crystal	space group	method	result
SbCNS3F6	No. 2	r2SCAN+rVV10	magnetic moment 0.00 μB/atom
Sr4Au9Al13	No. 187	r2SCAN	width of hyperbolic range 0.00 eV; mean interband ε2 from 800 to 2500 nm 51